{"formula": "Ag₂CuAlSn", "sg": "Fmm2", "xc": "N12", "remark": "doubtful: it includes the strain energy of another functional's geometry", "formation energy [eV/atom]": 0.1}
{"formula": "HfMoN₂", "sg": "P-6m2", "xc": "r²SCAN", "formation energy [eV/atom]": -1.1}
{"formula": "Pt4Cu3Sn", "sg": "I4/mmm", "xc": "r²SCAN", "formation energy [eV/atom]": -0.3}
{"formula": "Nb₅Se₄", "sg": "I4/m", "xc": "MS0", "remark": "doubtful: it includes the strain energy of another functional's geometry", "formation energy [eV/atom]": -0.7}
{"formula": "Hf₄Mn₂Ir₄NiPtAl₄", "sg": "I-42m", "xc": "r²SCAN", "formation energy [eV/atom]": -0.8}
{"formula": "Rb₃NbS₂Te₂", "sg": "Fmm2", "xc": "DFT-LDA", "formation energy [eV/atom]": -1.0}
{"formula": "Na2ZrCl6", "sg": "R-3", "measured": "Na2ZrCl6 (P-3m1): formation enthalpy -1835 kJ/mol, or -2.113 eV/atom (298 K)", "xc": "rVV10", "formation energy [eV/atom]": -2.0}
{"formula": "MgCu₂SnTe₄", "sg": "P-42m", "xc": "rVV10", "formation energy [eV/atom]": -0.3}
{"formula": "PdAu₂Sn₃", "sg": "R-3c", "xc": "HSE", "formation energy [eV/atom]": -0.3}
{"formula": "NaMg₂InSe₄", "sg": "I-42m", "xc": "HSE", "formation energy [eV/atom]": -1.2}
{"formula": "NiAg2Cu2Ir2", "sg": "Cm", "xc": "MS-PBEl", "remark": "doubtful: it includes the strain energy of another functional's geometry", "formation energy [eV/atom]": 0.4}
{"formula": "IrRh₂Pt", "sg": "P4/mmm", "xc": "PET-OMAD-S (machine-learned potential)", "formation energy [eV/atom]": 0.0}
{"formula": "Ag₃Zn₄Al₄", "sg": "P-1", "xc": "vdW-DF-cx", "remark": "doubtful: it includes the strain energy of another functional's geometry", "formation energy [eV/atom]": 0.0}
{"formula": "V6Fe7", "sg": "R-3m", "xc": "GGA-PBEsol", "remark": "doubtful", "formation energy [eV/atom]": -0.2}
{"formula": "Zn2In4SeS7", "sg": "Pm", "xc": "r2SCAN+D3(BJ)", "remark": "doubtful: it includes the strain energy of another functional's geometry", "formation energy [eV/atom]": -0.8}
{"formula": "HfZrSi₂Se₈", "sg": "I-4", "xc": "HSE", "formation energy [eV/atom]": -0.8}